{"compound": "Zn5RhY6", "space_group": "C2/m, No. 12", "system": "Ga_Zn center (next to 8 Y and 6 Zn), 1 in 15", "method": "HSEsol", "D(E) averaged from about 0.4 eV below to about 0.4 eV above E_F [states/eV per atom]": 0.513}
{"compound": "InPt7", "space_group": "Fm-3m, No. 225", "system": "Ge_In center, 1 in 4", "method": "r2SCAN meta-GGA", "D(E) averaged from about 0.4 eV below to about 0.4 eV above E_F [states/eV per atom]": 0.976}
{"compound": "VTaHfC2", "space_group": "R3m, No. 160", "system": "neutral Ta_Hf center, 35-atom cell", "method": "optB86b-vdW", "D(E) averaged from about 0.4 eV below to about 0.4 eV above E_F [states/eV per atom]": 0.399}
{"compound": "GaNiPdSc", "space_group": "F-43m, No. 216", "system": "neutral Ni_Pd center, 32-atom cell", "method": "HSE06 hybrid DFT", "D(E) averaged from about 0.4 eV below to about 0.4 eV above E_F [states/eV per atom]": 0.432}
{"compound": "GaY4TeSe2", "space_group": "P2/m, No. 10", "system": "neutral Ga_Se center (site 2 of 2), 32-atom cell", "method": "DFT (PBEsol)", "D(E) averaged from about 0.4 eV below to about 0.4 eV above E_F [states/eV per atom]": 0.395}
{"compound": "Mn6IrCo", "space_group": "P-6m2", "system": "Zn substituting for Co, 1 in 6", "method": "DFT (PBEsol)", "D(E) averaged from about 0.4 eV below to about 0.4 eV above E_F [states/eV per atom]": 1.061}
{"compound": "W7MoNb13Hf7C21", "space_group": "R3, No. 146", "method": "HSE06 hybrid DFT", "D(E) averaged from about 0.4 eV below to about 0.4 eV above E_F [states/eV per atom]": 0.219}
{"compound": "IrLaCa", "space_group": "Pnma, No. 62", "method": "rev-vdW-DF2", "D(E) averaged from about 0.4 eV below to about 0.4 eV above E_F [states/eV per atom]": 0.604}